Calculated properties

## face-centered cubic In(311) surface, 9.7 Å thin film
PET-OMAD-S (machine-learned potential) results
specific surface energy: 0.45 J m-2
measured: In (I4/mmm): mean surface energy 0.63 J/m² (generally measured just below the melting point)

## Cr₃Te(110) surface (space group Fm-3m, no. 225), 4.2 Å thin film
MACE-MPA-0 (machine-learned potential) results
specific surface energy: 0.58 J m-2

## HfZr2N3 (space group I4/mmm), (001) surface, 13.6 Å film
PBEsol results
specific surface energy: 1.71 J m-2

## Pb₃Si₂C(100) surface (space group I-4m2, no. 119), 6.2 Å thin film
PW91 results
remark: doubtful: it includes the strain energy of another functional's geometry
specific surface energy: 0.29 J m-2

## TiO₂(10-11) surface (space group P3₂21, no. 154), 7.8 Å thin film
vdW-DF-cx results
remark: doubtful: it includes the strain energy of another functional's geometry
specific surface energy: 0.32 J m-2
measured: TiO2 (rutile, P42/mnm): mean surface energy 2.2 J/m² (anhydrous surface)

## B4 MgS(10-10) surface, 3.5 Å thin film
PBEsol results
specific surface energy: 0.48 J m-2

## W₂C(010) surface (space group Pbcn, no. 60), 9.1 Å thin film
RPBE results
remark: doubtful: it includes the strain energy of another functional's geometry
specific surface energy: 3.11 J m-2

## ordered Sc₀.₈In₀.₂N(110) surface (space group I4/mmm, no. 139), 6.8 Å thin film
PET-OMat-S+D3(BJ) (machine-learned potential) results
specific surface energy: 1.53 J m-2